Calculated properties

compound	system	method	remark	result
Ge(GeH3)3–OH + HCl reaction in water (Ge–O cleavage, cluster model of Ge)	3 additional explicit water molecules, 1 M preassociated etchant, direct pathway without adduct formation	ωB97M-V/SMD//B3LYP-D4	this method missed its lab check	Eel(reactant complex) − Eel(separated reactants) -54.4 kJ mol⁻¹; electronic energy of the transition state relative to the separated reactants (Ge-Cl forms, Ge-O breaks and 2 H transfers) -30.6 kJ/mol; Eel(product complex) − Eel(separated reactants) -73.0 kJ mol⁻¹
the aqueous oxidation of the Si-H bond of Si(SiH3)(OH)2-H (a cluster model of silicon) by HO2⁻	3 further explicit waters, etchant at 1 mol/L, multistep oxidation	ωB97M-V/SMD//B3LYP-D4	this method missed its lab check	Eel(reactant complex) − Eel(separated reactants) -75.7 kJ mol⁻¹; Eel(TS1, Si-O formation) − Eel(separated reactants) -56.2 kJ mol⁻¹; electronic energy of the intermediate (IM, adduct) relative to the separated-reactant asymptote -73.3 kJ mol⁻¹; electronic energy of the second transition state relative to the separated reactants (H-O forms, Si-H breaks, O-O breaks and H transfer) -12.0 kJ/mol; Eel(product complex) − Eel(separated reactants) -525.9 kJ mol⁻¹